Q: What does r2SCAN-D4//ωB97X-D3(BJ) give for gaseous Co(CO)3⁻ (singlet, anion of: tricarbonylcobalt)?
A: The electronic energy of the triplet relative to the singlet is 0.54 eV.

Q: What does ωB97M-V//ωB97X-D3(BJ) give for gaseous OsOCl⁻ (singlet, anion of: chlorooxoosmium) (remark: spin-contaminated)?
A: The electronic energy of the triplet relative to the singlet is 0.22 eV and the electronic energy of the quintet relative to the singlet is 0.43 eV.

Task: estimate the r2SCAN-D4//ωB97X-D3(BJ) result for gaseous Hf(OMe)⁺ (singlet, cation of: methoxohafnium).
Answer: electronic energy of the triplet relative to the singlet 0.22 eV

Task: estimate the PBE0-D3(BJ)//ωB97X-D3(BJ) result for gaseous IrO(OH)2⁺ (singlet, cation of: dihydroxooxoiridium).
Answer: electronic energy of the triplet relative to the singlet 0.27 eV

Q: What does r2SCAN-D4//ωB97X-D3(BJ) give for gaseous Ru(OAc)3⁻ (singlet, anion of: tris(acetato)ruthenium)?
A: The electronic energy of the triplet relative to the singlet is 0.29 eV.

Task: estimate the PBE0-D3(BJ)//ωB97X-D3(BJ) result for gaseous RhI4⁻ (singlet, anion of: rhodium tetraiodide) (remark: a ground state's spin is unsure).
Answer: electronic energy of the triplet relative to the singlet -0.09 eV

Task: estimate the ωB97M-V//ωB97X-D3(BJ) result for gaseous RuCl3(OH) (name: trichloro(hydroxo)ruthenium).
Answer: electronic energy of the triplet relative to the singlet 0.36 eV and electronic energy of the quintet relative to the singlet 0.44 eV

Task: estimate the PBE0-D3(BJ)//ωB97X-D3(BJ) result for gaseous CHF=CF⁺ (singlet, cation of: 1,2-difluorovinyl radical) (remark: a ground state's spin is unsure).
Answer: electronic energy of the triplet relative to the singlet 0.11 eV

Task: estimate the r2SCAN-D4//ωB97X-D3(BJ) result for gaseous Ru(NMe2)3⁺ (singlet, cation of: tris(dimethylamido)ruthenium).
Answer: electronic energy of the triplet relative to the singlet 0.20 eV

Task: estimate the PBE0-D3(BJ)//ωB97X-D3(BJ) result for gaseous ZrCp2Cl⁻ (singlet, anion of: chlorobis(cyclopentadienyl)zirconium) (remark: a ground state's spin is unsure).
Answer: electronic energy of the triplet relative to the singlet -0.02 eV

Q: What does ωB97M-V//ωB97X-D3(BJ) give for gaseous Pd(allyl)⁻ (singlet, rearranged, anion of: (allyl)palladium)?
A: The electronic energy of the triplet relative to the singlet is 0.54 eV.

Q: What does r2SCAN-D4//ωB97X-D3(BJ) give for gaseous Pd(acac)⁻ (singlet, anion of: (acetylacetonato)palladium)?
A: The electronic energy of the triplet relative to the singlet is 0.13 eV.

Task: estimate the ωB97M-V//ωB97X-D3(BJ) result for gaseous Y(EtCp) (name: (ethylcyclopentadienyl)yttrium) (remark: a ground state's spin is unsure).
Answer: electronic energy of the triplet relative to the singlet 0.53 eV

Task: estimate the ωB97M-V//ωB97X-D3(BJ) result for gaseous LaF2⁻ (singlet, anion of: lanthanum difluoride) (remark: the ion may have a lower form).
Answer: electronic energy of the triplet relative to the singlet 0.63 eV

Task: estimate the B2GP-PLYP-D3(BJ)//ωB97X-D3(BJ) result for gaseous Rh(CNMe)⁻ (singlet, anion of: (methyl isocyanide)rhodium).
Answer: electronic energy of the triplet relative to the singlet 1.09 eV

Q: What does B2GP-PLYP-D3(BJ)//ωB97X-D3(BJ) give for gaseous WO2I⁻ (singlet, anion of: iododioxotungsten)?
A: The electronic energy of the triplet relative to the singlet is 0.24 eV.

Task: estimate the ωB97M-V//ωB97X-D3(BJ) result for gaseous Se(NH2)⁺ (singlet, cation of: amidoselenium) (remark: spin-contaminated).
Answer: electronic energy of the triplet relative to the singlet 0.21 eV

Task: estimate the PBE0-D3(BJ)//ωB97X-D3(BJ) result for gaseous Ru(NMe2)3⁻ (singlet, anion of: tris(dimethylamido)ruthenium).
Answer: electronic energy of the triplet relative to the singlet 0.61 eV

Task: estimate the r2SCAN-D4//ωB97X-D3(BJ) result for gaseous SnCl(NMe2)2⁺ (singlet, cation of: chlorobis(dimethylamido)tin) (remark: a ground state's spin is unsure).
Answer: electronic energy of the triplet relative to the singlet -0.31 eV

Q: What does ωB97M-V//ωB97X-D3(BJ) give for gaseous Nb(OMe)3 (name: trimethoxoniobium)?
A: The electronic energy of the triplet relative to the singlet is 0.34 eV.

Q: What does PBE0-D3(BJ)//ωB97X-D3(BJ) give for gaseous Ti(NH2)3⁻ (singlet, anion of: triamidotitanium) (remark: a ground state's spin is unsure; more diffuse functions might bind the anion more; the ion is at best metastable)?
A: The electronic energy of the triplet relative to the singlet is -0.10 eV.

Task: estimate the ωB97M-V//ωB97X-D3(BJ) result for gaseous Mo(allyl)(CO)2⁻ (singlet, anion of: (allyl)dicarbonylmolybdenum).
Answer: electronic energy of the triplet relative to the singlet 0.21 eV

Task: estimate the PBE0-D3(BJ)//ωB97X-D3(BJ) result for gaseous Ti(NH2)2(NMe2)⁻ (singlet, anion of: diamido(dimethylamido)titanium) (remark: a ground state's spin is unsure; the ion is at best metastable).
Answer: electronic energy of the triplet relative to the singlet -0.10 eV

Task: estimate the ωB97M-V//ωB97X-D3(BJ) result for gaseous FeH(CO)4⁺ (singlet, cation of: tetracarbonylhydridoiron).
Answer: electronic energy of the triplet relative to the singlet 0.18 eV

Q: What does PBE0-D3(BJ)//ωB97X-D3(BJ) give for gaseous NClBr⁺ (singlet, cation of: bromochloronitrogen)?
A: The electronic energy of the triplet relative to the singlet is 0.26 eV.

Q: What does ωB97M-V//ωB97X-D3(BJ) give for gaseous IrHCl3⁺ (singlet, cation of: trichlorohydridoiridium)?
A: The electronic energy of the triplet relative to the singlet is 0.34 eV.

Task: estimate the PBE0-D3(BJ)//ωB97X-D3(BJ) result for gaseous ZrCl2(OH)⁻ (singlet, anion of: dichloro(hydroxo)zirconium).
Answer: electronic energy of the triplet relative to the singlet 0.12 eV

Q: What does r2SCAN-D4//ωB97X-D3(BJ) give for gaseous HfCpF (name: (cyclopentadienyl)fluorohafnium)?
A: The electronic energy of the triplet relative to the singlet is -0.01 eV.

Task: estimate the B2GP-PLYP-D3(BJ)//ωB97X-D3(BJ) result for gaseous BO⁺ (singlet, cation of: boron monoxide).
Answer: electronic energy of the triplet relative to the singlet 0.47 eV

Q: What does r2SCAN-D4//ωB97X-D3(BJ) give for gaseous PdF3⁺ (singlet, cation of: palladium trifluoride) (remark: a ground state's spin is unsure)?
A: The electronic energy of the triplet relative to the singlet is -0.51 eV.

Task: estimate the B2GP-PLYP-D3(BJ)//ωB97X-D3(BJ) result for gaseous HfCp(OMe) (name: (cyclopentadienyl)(methoxo)hafnium).
Answer: electronic energy of the triplet relative to the singlet 0.22 eV

Task: estimate the PBE0-D3(BJ)//ωB97X-D3(BJ) result for gaseous IrO2(OH)2⁻ (singlet, anion of: dihydroxodioxoiridium).
Answer: electronic energy of the triplet relative to the singlet 0.14 eV